crystal & case & theory & remark & E_seg(Y) relative to the slab's central layers (negative means segregation is preferred) [eV per Y] \\
\hline
free-standing (001) slab of monoclinic (P21/c) HfO₂ with 6 cation layers & 2×1 cell, bare, doped with 1 Y for Hf and 1 interstitial H per 53 Å² cell, dopants in the second cation layer & r2SCAN+rVV10 & this method missed its lab check; includes a move of the H to the surface & -1.106 \\
free-standing rutile (P42/mnm) GeO₂(110) slab with 6 cation layers & 2×1 cell, bare, doped with 2 Y for Ge and 1 O vacancy per 36 Å² cell, dopants in the outermost cation layer & r2SCAN+rVV10 & this method missed its lab check & -1.457 \\